Simulation summary

When the reaction [C4H9S]* + HfCl4 → Cl* + [C4H9S]HfCl3 at a full inhibitor layer of butanethiol (bound by BuSH + OH* → C4H9S* + H2O; 3.8 per nm²), less one molecule per cell, on hydroxylated monoclinic HfO2(-111), with 2.3 terminal OH and 2.3 bridging OH per nm² (1.31 nm² cell) is calculated with rev-vdW-DF2//r2SCAN+rVV10 (remark: not checked against measurements), the reaction energy (from the separated reactants to the separated products) is 0.53 eV.
When the reaction GaCl3 → GaCl2* + Cl* at a full inhibitor layer of aniline (bound by aniline → C6H6N* + ½ H2; 4.5 per nm²) on clean TiN(100) (1.78 nm² cell) is calculated with optB88-vdW//r2SCAN+rVV10 (remark: not checked against measurements; other bonds change too), the reaction energy (from the separated reactants to the adsorbed products) is -0.36 eV.
We ran rev-vdW-DF2//r2SCAN+rVV10 on the reaction Ru(acac)3 → C15H20O6Ru* + H* (by C-H scission; Ru(acac)3 = tris(acetylacetonato)ruthenium) at a full inhibitor layer of aniline (bound by aniline → C6H6N* + ½ H2; 1.9 per nm²) on clean (0001) surface of ruthenium (1.57 nm² cell) (remark: not checked against measurements) and found that its reaction energy (from the separated reactants to the adsorbed products) is -1.24 eV.
When the reaction [C6H6N]* + WF6 → F* + [C6H6N]WF5* at a full inhibitor layer of aniline (bound by aniline → C6H6N* + ½ H2; 2.7 per nm²) on clean (110) surface of tungsten (1.48 nm² cell) is calculated with r2SCAN+rVV10 (remark: not checked against measurements), the reaction energy (from the separated reactants to the adsorbed products) is -1.00 eV.
We ran optB88-vdW//r2SCAN+rVV10 on the reaction C10H23Si* + H2 → C10H24Si + H* at a full inhibitor layer of (dimethylamino)dimethyl(octyl)silane (bound by SiMe2(nOct)(NMe2) + H* → SiC10H23* + C2H7N; 0.7 per nm²) on SiOCH model surface of methylated a-SiO2 (2.8 Si-CH3/nm², 1.4 OH/nm²) (1.45 nm² cell) (remark: r2SCAN+rVV10 missed its lab check on layers' densities and losses; one patch of a glass that a learned potential made; the slab may have a lower form) and found that its reaction energy (from the separated reactants to the adsorbed products) is 0.83 eV, its reaction energy (from the separated reactants to the separated products) is 2.02 eV and its desorption energy of the gaseous product is 1.19 eV.
We ran optB88-vdW//r2SCAN+rVV10 on the reaction [C6H6N]* + Cu(hfac)2 → hfac* + [C6H6N]Cu(hfac) (Cu(hfac)2 = bis(hexafluoroacetylacetonato)copper) at a full inhibitor layer of aniline (bound by aniline → C6H6N* + ½ H2; 5.4 per nm²), less one molecule per cell, on bare Cu(111) (1.48 nm² cell) (remark: not checked against measurements; a product has no bond to the surface, and might desorb; a surface atom is drawn up, over an unknown barrier) and found that its reaction energy (from the separated reactants to the separated products) is 1.88 eV.